DFT results

CsRbNa4Ag6P4 (P2/m, No. 10) | r²SCAN | mean distance from Rb to its 18 nearest neighbours: 3.682 Å | mean distance from Cs to its 18 nearest neighbours: 3.702 Å